Simulation summary

N-ended ε-Fe2N-structured Ta$_{2}$N(11$\bar{2}$1)/Ag(111) interface by r²SCAN+rVV10 -> work of separation 1.41 J/m², work of adhesion (at most twice the metal's surface energy) 1.41 J/m², contact angle 82 degrees, spacing 1.93 Å
CaNb$_{2}$O$_{6}$(010) [Pbcn] on Cu$_{3}$VS$_{4}$(110) [P$\bar{4}$3m] by r²SCAN+rVV10 -> work of separation 0.81 J/m², shortest distance across 1.91 Å, interface dipole 0.50 eV
antifluorite-structured Na$_{2}$O(111)/Ag(111) interface by r²SCAN+rVV10 (remark: this method failed a lab check: a work of adhesion's change between two substrates) -> work of separation 0.51 J/m², work of adhesion (at most twice the metal's surface energy) 0.51 J/m², contact angle 126 degrees
YSi$_{2}$(10$\bar{1}$0) [P6/mmm] on InGaN$_{2}$(100) [Pmc2$_{1}$] [wurtzite (11-20)] by r²SCAN+rVV10 (remark: this method failed a lab check: work of separation) -> work of separation 2.33 J/m²
CrSi$_{2}$(10$\bar{1}$0) [P6$_{2}$22] on HgCdTe$_{2}$(001) [P$\bar{4}$m2] [zincblende (100)] by r²SCAN+rVV10 -> shortest distance across 2.62 Å
TbAs(100) [Fm$\bar{3}$m] on Ti$_{3}$AlN(100) [Pm$\bar{3}$m] by r²SCAN+rVV10 -> work of separation 2.47 J/m², shortest distance across 2.34 Å, contact potential 0.21 eV
ZrSi$_{2}$ on In$_{2}$AsP(001) by r²SCAN with HSE06 band edges (remark: this method failed a lab check: a barrier's change between two contacts on one III–V crystal; this method failed a lab check: a barrier's change between two nitrides or other such compounds on Si or Ge) -> electron barrier 0.05 eV, hole barrier 0.70 eV
Cu$_{2}$ZnGeSe$_{4}$(001) [I$\bar{4}$2m]/Sb$_{2}$S$_{3}$(100) [Pnma] by r²SCAN+rVV10 with HSE06 band edges -> valence offset (film less substrate) 1.13 eV, conduction offset (film less substrate) 0.15 eV
ZrRu2 on 6H-SiC(000-1) by r²SCAN with HSE06 band edges (remark: this method failed its lab check) -> electron barrier 1.26 eV, hole barrier 1.64 eV
CuInSe$_{2}$(110) [I$\bar{4}$2d]/SrCuAs(10$\bar{1}$2) [P6$_{3}$/mmc] by r²SCAN+rVV10 with HSE06 band edges -> valence offset (film less substrate) -0.89 eV, conduction offset (film less substrate) -0.68 eV
amorphous SiO$_{2}$/largely crystalline HfO$_{2}$ with a layer of Sr oxide by r²SCAN with HSE06's opening (remark: a learned potential made the glass) -> theoretical slab gap 4.649 eV
Te_Ge at the NiGe(101)/Ge(111) interface, areal density 0.9 × 10¹⁴ cm⁻² by DFT (r2SCAN) (remark: the reference site may not be converged; an idealized interface; this method failed its lab check) -> segregation energy (from the interior of Ge) -2.55 eV, segregation energy (from the interior of NiGe) -1.31 eV
La$_{2}$O$_{3}$(0001) [P$\bar{3}$m1]/ZnS(111)A [F$\bar{4}$3m] by r²SCAN+rVV10 with HSE06 band edges -> valence offset (film less substrate) -1.32 eV, conduction offset (film less substrate) 0.55 eV
cubic perovskite-structured KMgF$_{3}$(110)/Na(110) interface by r²SCAN+rVV10 -> spacing 1.94 Å
TiGe$_{2}$ on InAs(100) by DFT (r2SCAN) -> interface energy 0.89 J/m²
ZnTe(110) [F$\bar{4}$3m]/BaCu$_{2}$Se$_{2}$(001) [Pnma] by r²SCAN+rVV10 with HSE06 band edges -> valence offset (film less substrate) -0.27 eV, conduction offset (film less substrate) 0.08 eV
molybdite-structured MoO$_{3}$(100)/Ru(0001) interface by r²SCAN+rVV10 (remark: this method failed a lab check: a work of adhesion's change between two substrates) -> work of separation 1.31 J/m², work of adhesion (at most twice the metal's surface energy) 1.31 J/m², contact angle 126 degrees
Na in Ni at 700 K by DFT (r2SCAN) -> free energy of segregation to grain boundaries -0.897 eV, segregation energy at the deepest site -1.015 eV, volume added per dissolved atom 5.850 Å³
Zn_Ga at the HfN(111)/GaN(0001) interface, areal density 2.85 × 10¹⁴ cm⁻² by hybrid DFT (HSE06) (remark: another sort of site lies lower; a lone dopant may differ; an idealized interface; the same calculation in r2SCAN failed its lab check on Si and Ge) -> energy relative to the main interface site (in place of Ga, in the interior of GaN) 1.47 eV, energy relative to the main interface site (in place of Ga, in the third atomic layer of GaN) 0.61 eV, energy relative to the main interface site (in place of Ga, in the first atomic layer of GaN) 0.00 eV, energy relative to the main interface site (in place of Hf, in the second atomic layer of HfN) -0.35 eV
RuAl$_{2}$(001) [Fddd] on ZrO$_{2}$(111) [Fm$\bar{3}$m] by r²SCAN+rVV10 -> work of separation 1.19 J/m², shortest distance across 1.80 Å, interface dipole 0.58 eV
Hf-ended orthorhombic perovskite-structured SrHfO$_{3}$(010)/Li(110) interface by r²SCAN+rVV10 (remark: this method failed a lab check: a work of adhesion's change between two substrates) -> work of separation 1.24 J/m², work of adhesion (at most twice the metal's surface energy) 1.10 J/m², contact angle 0 degrees
1L h-BN supported on TiN(100) by r²SCAN+rVV10 -> unrelaxed work of separation 0.509 J/m², spacing 3.058 Å, work function of the contact 2.852 eV, change of vacuum level on adding the sheet -0.426 eV
Nb$_{3}$Ga on SiGe(110) by r²SCAN with HSE06 band edges (remark: this method failed its lab check) -> electron barrier 0.50 eV, hole barrier 0.53 eV
Ge_Si at the Er$_{3}$Si$_{5}$(11$\bar{2}$1)/Si(001) interface, areal density 1.69 × 10¹⁴ cm⁻² by DFT (r2SCAN) (remark: an idealized interface; this method failed its lab check) -> segregation energy (from the interior of Si) -0.24 eV, segregation energy (from the interior of Er3Si5) -0.19 eV, partition energy (inside Er3Si5 less inside Si) -0.05 eV, shift of the electron barrier (doped less clean) 0.00 eV
RbErS$_{2}$(10$\bar{1}$4) [R$\bar{3}$m]/MgS(100) [Fm$\bar{3}$m] by r²SCAN+rVV10 with HSE06 band edges (remark: 4f levels left out) -> valence offset (film less substrate) 0.33 eV, conduction offset (film less substrate) -0.34 eV
NiGe(011) [Pnma] on MgPSe$_{3}$(0001) [R$\bar{3}$] by r²SCAN+rVV10 -> shortest distance across 2.91 Å, interface dipole 0.43 eV
P63/mmc InSe(0001) on Fm-3m YN(100) by r²SCAN+rVV10 -> work of separation 0.49 J/m², shortest distance across 3.14 Å, interface dipole 0.70 eV
ZrVSi on Ge(100) by DFT (r2SCAN) -> interface energy 0.48 J/m²
monolayer α-In2Se3 (octahedral In down) on CoSi2(111) by r²SCAN+rVV10 with HSE06 band edges (remark: the sheet didn't stay whole; this method failed a lab check: a barrier's change between two contacts, against spectra) -> electron barrier -0.385 eV, hole barrier 1.923 eV
1L PbI$_{2}$ supported on HfTe$_{2}$ by r²SCAN+rVV10 with HSE06 band edges (remark: this method failed a lab check: a barrier's change between two contacts, against spectra) -> hole barrier 1.932 eV
sinoite-structured Si$_{2}$N$_{2}$O(010)/Fe(110) interface by r²SCAN+rVV10 (remark: this method failed its lab check) -> work of separation 2.53 J/m², work of adhesion (at most twice the metal's surface energy) 2.53 J/m², contact angle 96 degrees
ZrSi$_{2}$(001) [Cmcm] on HfSiO$_{4}$(110) [I4$_{1}$/amd] by r²SCAN+rVV10 (remark: this method failed a lab check: work of separation) -> work of separation 0.92 J/m²